Calculated properties

Formula	Case	Functional	Remark	Result
amorphous In-Ga-Zn oxide (In:Ga:Zn = 3:2:1)	Zn atom (bonded to 5 O; 2.54 Å from the defect) at interstitial H (charge +1; as a hydroxyl; nearest metals Ga at 2.4 Å, Zn at 2.5 Å, Ga at 2.8 Å, Zn at 2.9 Å and Ga at 3.1 Å)	HSE06 on r2SCAN geometries	such values missed their lab check; a learned potential made the glass	QCC C_Q for Zn-67 -12.0 MHz
amorphous 1:1:4 indium-gallium-zinc oxide	Zn atom (bonded to 4 O; 3.99 Å from the defect) at an O vacancy (charge 0; the missing O was bonded to 3 Zn; nearest metals Zn at 1.6 Å, Zn at 1.7 Å, Zn at 2.1 Å, Zn at 3.0 Å and Zn at 3.0 Å)	LAK on r2SCAN geometries	such values missed their lab check; a learned potential made the glass	QCC C_Q for Zn-67 -19.3 MHz
amorphous 1:1:2 indium-gallium-zinc oxide	Zn atom (bonded to 4 O; 3.50 Å from the defect) at interstitial H (charge -1; as a hydroxyl; nearest metals Ga at 2.3 Å, Zn at 2.4 Å, In at 3.0 Å, Ga at 3.1 Å and In at 3.1 Å)	r2SCAN	such values missed their lab check; a learned potential made the glass; it may ionize in a larger cell; metals trap two of the electrons, and in HSE06 such forms are almost never as stable as charge +1	QCC C_Q for Zn-67 -14.3 MHz; asymmetry ηQ of the quadrupole coupling tensor 0.56
a-InZnO (In:Zn = 1:5)	Zn atom (bonded to 3 O and 1 H; to 4 O without the defect; 1.68 Å from the defect) at interstitial H (charge -1; as H on metal; nearest metals Zn at 1.7 Å, Zn at 1.7 Å, Zn at 2.6 Å, In at 2.6 Å and In at 3.3 Å)	r2SCAN	such values missed their lab check; a learned potential made the glass; usually not the lowest form at this charge	QCC C_Q for Zn-67 10.3 MHz; asymmetry ηQ of the quadrupole coupling tensor 0.36